| formula | space group | case | method | remark | result | experiment |
|---|---|---|---|---|---|---|
| B2 potassium fluoride | - | substitutional oxygen on the fluorine site, substitution level 1/16 | HLE17 | - | computed widest gap near the Fermi level 6.514 eV; computed gap between filled and empty levels 0.000 eV | undoped KF (phase not stated): band gap 10.8 eV (single crystal, direct) |
| Rh₃Pt | Pm-3m, cubic | substitutional iron on the rhodium site, substitution level 1/24 | PBEsol | - | substitution energy -0.27 eV | - |
| Hf₃GaN (110) surface | Cmcm, orthorhombic | 12.7 Å thick | HSE06 | - | work function 3.48 eV | - |
| paraelectric SbSI | Pnma | Hg substituting for Sb, 1 in 8 | r2SCAN+D4 | - | substitution energy 1.84 eV | - |
| USbSe (100) surface | P4/nmm, tetragonal | 10.2 Å thick | PBEsol | - | computed band gap 0.00 eV | - |
| Mn₅Ni | P-62m, hexagonal | - | MEAM (force field) | without LO-TO splitting | highest zone-center phonon 238 cm⁻¹ | - |
| Hf2GaAl3 | R-3m | Sc substituting for Hf, 1 in 8 | LDA | doubtful: it includes the strain energy of another functional's geometry | substitution energy -0.20 eV | - |
| calcium molybdenum oxide | P4/nbm, tetragonal | - | HSE06 | doubtful | hole mass (harmonic mean over directions) 1.865 m_e | - |
| Ag₃Cu₃Al | R3m, rhombohedral | substitutional indium on the silver site (site 3 of 3), substitution level 1/12 | BEEF-vdW | doubtful: it includes the strain energy of another functional's geometry | substitution energy -0.09 eV | - |
| Ag2CuSnTe4 | I-42m | neutral Sn-on-Cu antisite, 32-atom cell | r2SCAN | - | density of states within about 0.4 eV of the Fermi level 0.282 states/eV per atom | - |
| Fe₂Nb₂O₇ | C2/m, monoclinic | - | r2SCAN | - | lattice constant a 6.600 Å; lattice constant b 8.132 Å; lattice constant c 5.619 Å; density 4.630 g/cm³; mean distance to the nearest neighbour 1.893 Å; β of the conventional cell 103.1 ° | - |
| CaLaSi2 | Cmcm | - | r2SCAN | - | volume 24.9 Å³ per atom | - |
| Ba₂In (010) surface | Pnma, orthorhombic | 5.8 Å thick | r2SCAN | - | density of states within about 0.2 eV of the Fermi level 0.866 states/eV per atom | - |
| Co2PdNi | P-6m2 | (11-20) surface, 5.1 Å film | r2SCAN | - | density of states within about 0.2 eV of the Fermi level 0.841 states/eV per atom; spin polarisation near the Fermi level -56.63 %; largest spin moment on one atom 2.189 μB | - |
| Fe₅Ga₂Al | I4/mmm, tetragonal | - | HSE06 | doubtful: it includes the strain energy of another functional's geometry | formation energy 0.04 eV per atom | - |
| NbRuIr₂ | P4/mmm, tetragonal | - | SOGGA | - | density of states within about 0.4 eV of the Fermi level 0.697 states/eV per atom | - |